First-principles data

HSE06 run on an O vacancy near the interface of amorphous Al2O3 on bixbyite In2O3(001), 3.0 Å into the amorphous Al2O3 from interface 1, at a site bonded to 3 Al (remark: one site in one model; shallow levels aren't counted; a lower structure may be missing) finished: stable defect charge q over the entire band gap of bixbyite-type In₂O₃ = 2 e